Computed values

Task: estimate the DFT (PBEsol) result for a Zn substitutional on B in CrGaB2O6 in #148 (site fraction 1/8).
Answer: total magnetization of the cell 11 μ_B and largest local magnetic moment (spin contribution) 2.720 μ_B

Q: What does r2SCAN meta-GGA give for a sulfur atom occupying an iodine lattice site (S_I) (next to 2 In, 1 Na and 3 Rb) in rubidium sodium indium iodide Rb₂NaInI₄ in P2/m (1 out of 16)?
A: The total magnetization of the cell is 1 μ_B and the largest local magnetic moment (spin contribution) is 0.204 μ_B.

Q: What does r2SCAN meta-GGA give for a cobalt atom occupying a magnesium lattice site (Co_Mg) (site 2 of 2) in beta-magnesium molybdate (1 out of 8)?
A: The total magnetization of the cell is 3 μ_B and the largest local magnetic moment (spin contribution) is 2.628 μ_B.

Task: estimate the DFT (PBEsol) result for a manganese atom occupying a nickel lattice site (Mn_Ni) in intermetallic WNiAl₂ in Fm3̄m (25% Mn-doped) (remark: doubtful).
Answer: total magnetization of the cell 3.62 μ_B

Q: What does DFT (PBEsol) give for a cobalt atom occupying a lithium lattice site (Co_Li) (8-fold site) in Li₉NS₃ in Pm3̄m (1 out of 36)?
A: The total magnetization of the cell is 2 μ_B and the largest local magnetic moment (spin contribution) is 1.624 μ_B.

Q: What does DFT (PBEsol) give for a zinc atom occupying a silver lattice site (Zn_Ag) (3-fold site) in Ag₄TeO₄S in P2₁3 (1 out of 16) (remark: doubtful)?
A: The total magnetization of the cell is 0.461 μ_B and the largest local magnetic moment (spin contribution) is 0.029 μ_B.

Q: What does r2SCAN+D3(BJ)-ATM give for a neutral vacancy on the osmium sublattice (V_Os) in Rb₂OsO₂F₄ in C2/m (calculated in a cell of 36 atoms) (remark: doubtful)?
A: The total magnetization of the cell is 0.000 μ_B.

Q: What does DFT-LDA give for a neutral Al vacancy (site 3 of 4) in Al4PAs3 in Pm (32-atom cell) (remark: doubtful: the moment doesn't fit the electron count, so bands are partly filled on this k-mesh)?
A: The total magnetization of the cell is 1.397 μ_B and the largest local magnetic moment (spin contribution) is 0.399 μ_B.

Task: estimate the r2SCAN+rVV10 result for a neutral vacancy on the iron sublattice (V_Fe) in strontium hafnium iron oxide Sr₃HfFe₂O₉ in P3̄m1 (calculated in a cell of 45 atoms).
Answer: total magnetization of the cell 16 μ_B and largest local magnetic moment (spin contribution) 2.777 μ_B

Q: What does HLE17 give for a neutral Mo vacancy (site 1 of 3) in TiMo3C2N2 in P3m1 (32-atom cell) (remark: doubtful)?
A: The total magnetization of the cell is 6.05 μ_B.

Task: estimate the r2SCAN meta-GGA result for a manganese atom occupying a cobalt lattice site (Mn_Co) in intermetallic Ir₇Co in Fm3̄m (1 out of 4) (remark: doubtful).
Answer: total magnetization of the cell 14.19 μ_B

Task: estimate the DFT-LDA result for a neutral vacancy on the zinc sublattice (V_Zn) in magnesium cadmium zinc oxide Mg₂CdZnO₄ in P4̄m2 (calculated in a cell of 32 atoms).
Answer: total magnetization of the cell 1.997 μ_B and largest local magnetic moment (spin contribution) 0.368 μ_B

Q: What does r2SCAN meta-GGA give for a chlorine atom occupying an oxygen lattice site (Cl_O) (site 2 of 5) in K₂MgH₄Cr₂O₁₀ in P1̄ (1 out of 20)?
A: The total magnetization of the cell is 1 μ_B and the largest local magnetic moment (spin contribution) is 0.753 μ_B.

Q: What does optB88-vdW give for V substituting for Si in tetragonal SiS2 in I-42d (1 in 8)?
A: The total magnetization of the cell is 1 μ_B and the largest local magnetic moment (spin contribution) is 1.007 μ_B.

Q: What does DFT (PBEsol) give for Hg substituting for Au in RbAuSe in Cmcm (1 in 8)?
A: The total magnetization of the cell is 1 μ_B and the largest local magnetic moment (spin contribution) is 0.198 μ_B.

Q: What does DFT (PBEsol) give for a silicon atom occupying an antimony lattice site (Si_Sb) (next to 4 Ga) in InGaPSb in P4̄m2 (1 out of 8) (remark: doubtful)?
A: The total magnetization of the cell is 0.082 μ_B and the largest local magnetic moment (spin contribution) is 0.007 μ_B.

Task: estimate the DFT (PBEsol) result for a neutral vacancy on the hydrogen sublattice (v_H) (site 1 of 2) in RbH₄VO₂F₄ in C2/c (calculated in a cell of 24 atoms).
Answer: total magnetization of the cell 3 μ_B and largest local magnetic moment (spin contribution) 1.379 μ_B

Q: What does PBEsol+U give for Ti substituting for Ba in Ba2LaRuO6 in R-3 (1 in 8) (remark: not the ground state)?
A: The total magnetization of the cell is 10 μ_B and the largest local magnetic moment (spin contribution) is 1.679 μ_B.

Q: What does r2SCAN meta-GGA give for Ta substituting for Ga (4-fold site) in β-Ga2O3 in C2/m (1 in 16) (remark: doubtful: the moment doesn't fit the electron count, so bands are partly filled on this k-mesh)?
A: The total magnetization of the cell is 0.889 μ_B and the largest local magnetic moment (spin contribution) is 0.379 μ_B.

Task: estimate the GAM result for a gold atom occupying a copper lattice site (Au_Cu) in elpasolite K₂NaCuF₆ (1 out of 4).
Answer: total magnetization of the cell 4 μ_B and largest local magnetic moment (spin contribution) 0.977 μ_B

Q: What does DFT (PBEsol) give for Zn substituting for In in GdInO3 in P63cm (1 in 6)?
A: The total magnetization of the cell is 41 μ_B and the largest local magnetic moment (spin contribution) is 6.852 μ_B.

Task: estimate the r2SCAN meta-GGA result for a neutral aluminum antisite on the sulfur site (Al_S) (site 3 of 3) in aluminum sulfide (Al₂S₃) in C2/m (calculated in a cell of 60 atoms).
Answer: total magnetization of the cell 1 μ_B and largest local magnetic moment (spin contribution) 0.164 μ_B

Q: What does DFT (PBEsol) give for a neutral rhodium antisite on the copper site (Rh_Cu) in copper rhodium fluoride CuRhF₆ in R3̄ (calculated in a cell of 32 atoms)?
A: The total magnetization of the cell is 6 μ_B and the largest local magnetic moment (spin contribution) is 0.775 μ_B.

Q: What does r2SCAN meta-GGA give for a neutral vacancy on the indium sublattice (V_In) (site 2 of 7) in In₇P₃As₄ in R3m (calculated in a cell of 42 atoms) (remark: doubtful)?
A: The total magnetization of the cell is 0.944 μ_B.